Crystal & Case & Theory & Remark & Result \\
\hline
gaseous IF3⁺ & doublet, cation of: iodine trifluoride & ωB97X-D3(BJ) & - & ZPVE 0.174 eV \\
gaseous GaMe(OMe)2 & name: dimethoxo(methyl)gallium & ωB97X-D3(BJ) & - & ZPVE 3.265 eV \\
gaseous GaBr3(PMe3)⁺ & doublet, cation of: tribromo(trimethylphosphine)gallium & ωB97X-D3(BJ) & - & ZPVE 3.186 eV \\
gaseous BOCl2 & name: dichlorooxoboron & ωB97X-D3(BJ) & - & ZPVE 0.239 eV \\
gaseous MnBr(CO)5⁻ & doublet, anion of: bromopentacarbonylmanganese & ωB97X-D3(BJ) & - & ZPVE 1.161 eV \\
gaseous Ag(PF3)⁺ & singlet, cation of: (trifluorophosphine)silver & ωB97X-D3(BJ) & - & ZPVE 0.286 eV; lowest harmonic vibrational frequency 125 cm-1; ω$_{max}$ (harmonic) 1007 cm-1 \\
gaseous Mg(O2CH)2⁺ & doublet, rearranged, cation of: bis(formato)magnesium & ωB97X-D3(BJ) & - & ZPVE 1.252 eV \\
gaseous WCl5(OH2)⁻ & triplet, anion of: aquapentachlorotungsten & ωB97X-D3(BJ) & - & ZPVE 0.864 eV \\
gaseous VO2Br & name: bromodioxovanadium & ωB97X-D3(BJ) & - & ZPVE 0.203 eV \\
gaseous LaMe2(OH) & name: hydroxodimethyllanthanum & ωB97X-D3(BJ) & - & ZPVE 2.111 eV \\
gaseous MoF⁻ & quintet, anion of: molybdenum monofluoride & ωB97X-D3(BJ) & a ground state's spin is unsure & ZPVE 0.033 eV; harmonic frequency 539 cm-1 \\
gaseous Ir(OAc)⁻ & doublet, rearranged, anion of: (acetato)iridium & ωB97X-D3(BJ) & a ground state's spin is unsure & ZPVE 1.379 eV; lowest harmonic vibrational frequency 48 cm-1; ω$_{max}$ (harmonic) 3154 cm-1 \\
gaseous GaCl(NH2)2 & name: diamidochlorogallium & ωB97X-D3(BJ) & - & ZPVE 1.412 eV; lowest harmonic vibrational frequency 128 cm-1; ω$_{max}$ (harmonic) 3736 cm-1 \\
gaseous RhCl(CO)2 & name: dicarbonylchlororhodium & ωB97X-D3(BJ) & - & ZPVE 0.492 eV; lowest harmonic vibrational frequency 75 cm-1; ω$_{max}$ (harmonic) 2211 cm-1 \\
gaseous Rh(OAc)3 & name: tris(acetato)rhodium & ωB97X-D3(BJ) & - & ZPVE 4.292 eV \\
gaseous CuBr & name: copper monobromide & ωB97X-D3(BJ) & - & ZPVE 0.019 eV; harmonic frequency 305 cm-1 \\